Bi substituting for Te (site 4 of 4) in Cd5HgS2Te4 [P3m1] (1 in 12) was studied in PBEsol+D3(BJ) (remark: doubtful: the moment doesn't fit the electron count, so bands are partly filled on this k-mesh), where its total magnetic moment per cell equals 0.555 μ_B and its highest spin magnetic moment among all atomic sites equals 0.184 μ_B.